formula	space group	method	site-resolved magnetic moment (Sc) [μ_B]
Sc$_2$S	P6$_3$/mmc, hexagonal	r2SCAN meta-GGA	0.32